Computed values

At the HSE level, AcCs4Te8Y3 in C2/m, No. 12 (remark: doubtful: it includes the strain energy of another functional's geometry) shows a ΔE_mix vs. P63/mmc CsAcTe2 and P63/mmc CsYTe2 of 12.16 meV atom⁻¹.